DFT results

- amorphous Si3N4 with NH2 and NH site densities of 4.3 and 4.3 nm⁻², respectively, vs. amorphous SiO2 with an OH site density of 4.1 nm⁻², initial uptake of MoCl5 after the inhibitor acetic acid (100 Pa; a full layer wherever it stays), precursor at 10 Pa: transition-state theory on r2SCAN+rVV10 (no better than guessing on published processes) (remark: this method missed its lab check on sticking probabilities; first steps on ideal surfaces, not a film's selectivity; one patch of a glass that a learned potential made; the limits are for a further step that takes 1 s or no time; the slab has a lower form; this approach missed its lab check on selectivity; uptake on Si3N4 is rough) lower bound on log₁₀(r_Si3N4/r_SiO2) at 250 °C 8.9, log10 of the Si3N4/SiO2 uptake rate ratio, upper limit, at 250 °C 15.5